Computed values

r2SCAN+rVV10 predicts that a (0001)-oriented surface of 2H-tungsten diselenide has a γ_surf of 0.20 J/m².

r2SCAN meta-GGA gives the (103) surface of Mn2GaGe (space group P4/mmm) a γ_surf of 1.10 J/m².